First-principles data

Li3LaNb4O12 (Im-3), Zr replacing Nb, site fraction 1/8
functional: HSE12
N(E) within ~0.4 eV of EF: 0.128 states/eV per atom

WMo3Se5Te3 (Pm), Bi replacing Te (site 2 of 3), site fraction 1/6
functional: optB88-vdW
remark: doubtful: it includes the strain energy of another functional's geometry
substitution energy E_sub: 1.37 eV

MgHg4STe4 (I-4m2), (100) surface plane, film thickness 6.8 Å
functional: N12-SX
calculated lowest direct bandgap: 1.317 eV

SnS2 (tin(IV) sulfide) (Fd-3m), Te replacing S, site fraction 1/32
functional: DFT-PBEsol
substitution energy E_sub: 0.78 eV

Sr2NH (strontium nitride hydride) (P-3m1)
functional: AFQMC
E_coh: 3.272 eV per atom

LiNiH3 (R-3m)
functional: DFT (r2SCAN)
volume: 6.6 A^3/atom

BaMnAl3 (Pm-3m), Ca replacing Ba, site fraction 1/8
functional: mBEEF
remark: doubtful: it includes the strain energy of another functional's geometry
substitution energy E_sub: -0.08 eV

ZrSi2 (zirconium disilicide) (C2/c)
functional: DFT (LDA)
N(E) within ~0.4 eV of EF: 0.280 states/eV per atom